First-principles data

DFT (r2SCAN) run on monoclinic FeSc₂Si₂(010) surface (C2/m, no. 12), slab thickness = 5.9 Å finished: density of electronic states g(E) within roughly 0.2 eV on either side of the Fermi level = 0.664 states/eV per atom, spin polarisation of the electronic states near the Fermi level = -16.05 %, largest local magnetic moment (spin contribution) = 2.630 Bohr magnetons